Calculated properties

When a Sn-for-Nb substitution in hexagonal Nb3Te4 (P63/m, No. 176) (1 out of 12) is calculated with r2SCAN+SOC, the DOS within ~0.4 eV of E_F is 0.422 states/eV per atom.